1. CuNi5S4 (C2): PBEsol net magnetization 0.0 μB per atom
2. Mg4HgCd4S9 (P3m1): r2SCAN calculated density 3.94 g/cm3, decomposition energy (negative if stable) 25 meV atom⁻¹, cohesion energy 3.23 eV per atom
3. Sr2Cu(PO4)2 (C2/m): r2SCAN+U V/N 14 Å³ per atom
4. Bi2Ti2O7 (bismuth pyrotitanate) (Cc): r2SCANh V/N 13 Å³ per atom
5. Ge7Te8 (Fm-3m): r2SCAN net magnetization 0.0 μB per atom
6. Cu3Ga (Fm-3m): r2SCAN shear modulus G 33 GPa, Young's modulus (Y) 93 GPa
7. MgMn2Se2S (P3m1), temperature: 300: r2SCAN (remark: without scattering by spins) largest principal value of the r2SCAN BTE lattice thermal conductivity tensor at 300 K 9.02 W/mK, r2SCAN-BTE orientationally averaged lattice thermal conductivity at 300 K in the isotopically pure limit 8.14 W/mK, κL along a at 300 K (BTE, r2SCAN) 9.02 W/mK, lattice thermal conductivity along the b axis at 300 K (BTE, r2SCAN) 9.02 W/mK, c-axis phonon thermal conductivity κph at T = 300 K (Boltzmann transport equation, r²SCAN meta-GGA) 5.89 W/mK
8. TlBa2BiTi4O12 (Amm2): r2SCAN V/N 14 Å³ per atom
9. In7As3Te6 (F222): HSE06 V/N 34 Å³ per atom
10. V4P7 (P-42m): r2SCAN (remark: the magnetic order is undecided) largest site-resolved magnetic moment 0.33 Bohr magnetons, magnetization 0.00 T, abs(P(EF)) 0.00 %, energy gain of the FM state over the most stable alternative spin configuration -3.8 meV per magnetic atom
11. Mn5FeAs4 (I222): r2SCAN calculated density 5.17 g/cm3, cohesion energy 3.54 eV per atom
12. TlRuI3 (Pnma): HSE06, on the structure from r2SCAN+rVV10 optical dielectric constant ε∞ calculated with HSE06 7.08